Computed values

compound	case	method	ionization energy [eV]
CdGeN2	(11-20) film, about 8 Å thick (on the ordered crystal's own axes), with Pb for the outermost Cd	PBEsol	4.67